Simulation summary

According to LAK on r2SCAN geometries, an O atom (bonded to 3 Ga at 1.81 to 2.16 Å) in amorphous Ga-Zn oxide (Ga:Zn = 5:1) (defect-free, quenched sample 4) (remark: such values missed their lab check; a learned potential made the glass) has a NQCC C_Q for ¹⁷O of 5.50 MHz.
At the r2SCAN-D4//ωB97X-D3(BJ) level, the gas-phase protolysis Rh(C2H4)2(acac) + HI → Rh(C2H4)2I + Hacac (Hacac: acetylacetone (enol), acac: acetylacetonate) (remark: the same calculation in ωB97M-V missed its lab check on transition metals' reaction enthalpies) shows a ΔH of reaction at 298 K of 36.3 kJ/mol.
At the B3LYP-D4/C-PCM level, the transition state in the aqueous cleavage of the Ge-Ge bond of Ge(GeH3)3-GeH3 (a cluster model of germanium) by HF2⁻ with NH4⁺ (3 further explicit waters, etchant at 1 mol/L, its parts already together, direct path with no adduct; at this point: Ge-F forms, Ge-Ge breaks and H transfer) shows a germanium–germanium separation along the bond to the leaving group of 3.149 Å, a magnitude of the imaginary vibrational frequency of 63 cm⁻¹, a d(Ge–F) of the forming bond of 1.959 Å and an entering group–reaction centre–leaving group angle of 176 deg.
According to r2SCAN on r2SCAN+rVV10 geometries, a free-standing (001) film of 6 cation layers cut from monoclinic (P21/c) HfO2 (2×1 cell, bare, doped with 1 N for O and 1 F for O per 53 Å² cell, dopants in the second cation layer) (remark: not checked against measurements) has a N doping energy relative to HF and NH3 as reactants and H2O as product of 1.941 eV per N and a doping-induced change in the vacuum level difference (dopant-side surface minus opposite surface) of -0.43 eV.
According to PBEsol on r2SCAN geometries, substitutional Li on the vanadium site (Li_V) in VN (space group #187) (remark: not checked against measurements) has a solution energy of Li relative to bulk Li and bulk V of 3.13 eV.
According to r2SCAN, monoclinic (P21/c) ZrO2 where Y and Gd occupy 3.12% and 3.12% of the cation sites and compensating vacancies occupy 1.56% of the O sites (stress-free, one quasi-random Zr30YGdO63 cell) (remark: not checked against measurements) has a relative energy with respect to the ferroelectric Pca2_1 phase of -39.6 meV per formula unit.
At the ωB97M-V/SMD//B3LYP-D4 level, the Ge-H bond cleavage of cluster Ge(SiH3)3-H (SiGe model) by HF2⁻(aq) with NH4⁺(aq) (3 further explicit waters, etchant at 1 mol/L, its parts already together, direct path with no adduct) (remark: this method missed its lab check; ωB97M-V's barriers for Ge and SiGe are far above those from measured etch rates) shows a Gibbs energy of activation at 25 °C taken as the largest increase from the reactants or any preceding minimum of 135.4 kJ/mol and a common logarithm of the transition-state theory (TST) rate per bond per second with 1 molar pre-associated etchant at 25 °C of -10.9.
According to HSE06-D3(BJ)//r2SCAN+rVV10 with a ωB97M-V cluster correction, the etch step (*O)SiF3 + ClF3(g) → *OClF2 + SiF4(g) (ClF3 breaking the last Si-O back bond; once the site has reacted with 2 HF) on α-cristobalite SiO2(101) surface with a coverage of 4.9 F/nm² (1.63 nm² cell) (remark: not checked against measurements; other bonds change too) has a relative energy of the separated products (separated reactants = 0) of 0.00 eV and a ΔE (separated reactants → adsorbed products) of -0.24 eV.
According to G0W0 from r2SCAN + r2SCAN relaxation energies, N at an interstitial site (N_i) in ordered In0.25Al0.75P (space group #215) (an ordered alloy) (remark: a lower state may be missing; a charge may not be stable; the host's gap may be too narrow; not converged with the cell's size; not checked against measurements) has a (2+/+) level relative to the valence band maximum of 0.09 eV.
According to r2SCAN ΔSCF on r2SCAN+rVV10 geometries, a V atom (in C6H14O3V; bonded to 3 O, and to N of the surface) of the adsorbed product of the step N-H* + VO(OiPr)3 → N-VO(OiPr)2* + iPrOH on β-Si3N4(0001) with 6.0 NH2 and 6.0 NH per nm² (coverage 0.67 per nm²) (remark: not checked against measurements; the product may have lower forms; less sure, as electrons probably drifted into a level that the hole pulls down; less sure for a transition metal in a compound) has a core-level V 2p3/2 binding-energy shift (relative to V bonded to 4 O in gaseous VO(OiPr)3) of -1.91 eV and a final-state (screening) part of the V 2p3/2 shift (relative to V bonded to 4 O in gaseous VO(OiPr)3) of -1.28 eV.
According to r2SCAN+rVV10//rev-vdW-DF2, the loss of one Cl atom from adsorbed SiClF to the Co/Si-terminated CoSi2(110) surface, leaving SiF* and Cl* (remark: not checked against measurements) has a reaction energy with each species adsorbed separately of -0.60 eV.
According to RPBE//r2SCAN+rVV10, the reaction Y(CH3COO)* + CH3COOH(g) → Y(CH3COO)2* + H* (on O) at a top Y atom (originally bonded to 5 O) on bare bixbyite Y2O3(111) (1.94 nm² cell) (remark: not checked against measurements; a state may be metastable) has a ΔE of ligand uptake of -0.91 eV.
At the harmonic transition-state theory on rev-vdW-DF2 level, the bond-breaking step HCOOH* → CHOH* + oxygen adatom on ruthenium (0001) with a preadsorbed CH3 density of 5.9 nm⁻² (1.02 nm² cell) (remark: this method missed its lab check on clean surfaces' barriers; any barrier to entering the layer is left out) shows a log10 of the unblocked reaction probability per gas-surface encounter at 300 °C (no blocking by the layer) of -6.9.
At the RPBE on r2SCAN+rVV10 geometries level, a shorted capacitor of wurtzite AlN (0001) between Pt(111) electrodes (8 cation planes thick, fcc Pt strained to fit the film, abrupt single-domain model, with 1 N removed and 1 O added for each outermost cation at its top interface, polarized toward the top interface) (remark: the same calculation in HSE06 missed its lab check; an electrode reconstructed) shows an electron injection barrier at the electrode from which the polarization points away of 2.95 eV, a Φn (P pointing toward the interface) of 0.55 eV, a p-type Schottky barrier with polarisation pointing away from the interface of 1.30 eV and a hole SBH at the interface on the head side of the polarization vector of 3.70 eV.
According to PBEsol, Zn/Zr co-substituted wurtzite GaN with cation-site fractions of 8.33% Zn and 8.33% Zr ((0001) film at -2% biaxial strain, one quasi-random Ga40Zn4Zr4N48 cell, lowest unconstrained path found for polarization reversal in 48 formula units) (remark: not checked against measurements) has a polarization switching barrier of 107.7 meV per formula unit.
According to DD-PBE0, (N2)_i in a-InZnO (In:Zn = 5:1) (remark: a learned potential made the glass; not checked against measurements; a lower hop is often missed; one hop doesn't show how mobile it is) has a scatter (one standard deviation) among sites beside voids of the barrier for the easiest single jump of N2 to another position in charge state 0 of 0.84 eV.
According to HSE06 ΔSCF on r2SCAN+rVV10 geometries, a surface Zr atom (bonded to 6 O, and to N of the adsorbate; 1.6 Å below the adsorbate-free surface's top heavy atom) beside intact adsorbed NF3 on hydroxylated m-ZrO2(-111) at a bridging OH coverage of 4.5 nm⁻² (coverage 0.75 per nm²) (remark: its lab check passed, but had no case like this; its calibration, in a metal, may not carry over; at best metastable, as a reacted form is lower; less sure for a transition metal in a compound) has a Zr 3d5/2 binding energy (referenced to the vacuum level of the adsorbate-free surface, calibrated to one measured line) of 185.88 eV.
According to LDA on rescaled PBEsol geometries, the Mo impurity on the (111) surface of Rh (space group #225) (unreconstructed, with the B step (close-packed, with a triangular microfacet), on the vicinal (332) surface with terraces 12.3 Å wide, one Mo per 8.0 Å of step, with Mo in place of a top-layer Rh atom in the terrace's middle) has a Mo magnetic moment of 0.0 μ_B.
According to RPBE//r2SCAN+rVV10, the reaction PH3(g) + Cl* → PH2* + HCl(g) (exchange with a surface group; the molecule's H atom bonds to the surface group's Cl atom, and the rest of the molecule stays on the surface) at a surface Ga atom on otherwise clean GaP(001)-2×4 with mixed dimers (a neighbouring P bears H, 2.36 nm² cell) (remark: not checked against measurements; a lower path may exist; the barrier may be largely the molecule's release from another site) has a reaction barrier with respect to the adsorbed initial state of 1.22 eV, a transition state energy ETS referenced to the non-interacting reactants of 1.01 eV, a ΔE‡_rev (adsorbed products → TS) of 0.28 eV and an overall activation energy (maximum energy increase from any state to any later state, including desorption) of 1.22 eV.
At the HSE06 level, an O vacancy near the interface of HfO2/SiO2 on Si(001) (model 2) (2.6 Å into the amorphous SiO2 from interface 1, the upper (001) face of Si against SiO2) (remark: one site in one model; one charge is only metastable; this method missed its lab check) shows a trap energy ET − EV for the +2/+1 transition, referenced to the Si valence band of -0.60 eV, a trap energy ET − EV for the +2/0 transition, referenced to the Si valence band of -0.93 eV and a trap energy ET − EV for the +1/0 transition, referenced to the Si valence band of -1.26 eV.
According to r2SCAN+rVV10//rev-vdW-DF2, the bond-breaking step CH3CH2OH* → CH3CHOH* + hydrogen adatom on molybdenum (110) with a preadsorbed C6H6 density of 1.7 nm⁻² (1.75 nm² cell) (remark: the same calculation in rev-vdW-DF2 missed its lab check on clean surfaces' barriers; the clean surface's cell may differ in width) has a ΔΔE_TS (covered − clean, each vs. gas phase) of 0.15 eV.
According to B3LYP-D4/C-PCM, the aqueous cleavage of the Ge-Ge bond of Ge(OH)-Ge at a corner of a ten-atom cage cut from germanium and capped with H, as on a (111) face (a cluster model of germanium) by F⁻ (3 further explicit waters, etchant at 1 mol/L, direct path with no adduct) (remark: this method missed its lab check; ωB97M-V's barriers for Ge and SiGe are far above those from measured etch rates) has a ΔG at 25 °C from the lower to the upper of the two points defining the ωB97M-V barrier of 145.2 kJ/mol.
At the TASK on r2SCAN+rVV10 geometries level, the Pt(001)/P4mm-BaTiO3(001)/Pt(001) junction in short circuit (17 cation planes thick, ending in TiO2, fcc Pt strained to fit the film, abrupt single-domain model, with Hf in place of all the outermost cations at its top interface, polarized toward the top interface, reached by spontaneous reversal from the opposite polarity) (remark: the same calculation in HSE06 missed its lab check) shows an electron injection barrier at the electrode from which the polarization points away of 0.54 eV, a Φn (P pointing toward the interface) of 0.78 eV, a p-type Schottky barrier with polarisation pointing away from the interface of 2.09 eV and a hole SBH at the interface on the head side of the polarization vector of 1.85 eV.
According to HSE06, a pair made of H at an interstitial site and substitutional Y on the Hf site (H_i–Y_Hf) in ordered Hf0.5Zr0.5O2 (space group #7) (polar orthorhombic phase, Hf and Zr in alternate (001) planes, charge +1, spin 1/2, about C1 symmetry, nucleus: Y with 8 O at 2.14 to 3.06 Å and 1 H at 2.74 Å, part of the defect, 2.38 Å from the atom with the most spin) (remark: the isotropic part lacks core polarization) has a smallest-magnitude principal value of the ⁸⁹Y hyperfine tensor of -0.21 MHz, a ⁸⁹Y principal hyperfine coupling constant (intermediate in magnitude) of 1.51 MHz and a largest-magnitude principal value of the ⁸⁹Y hyperfine tensor of 1.58 MHz.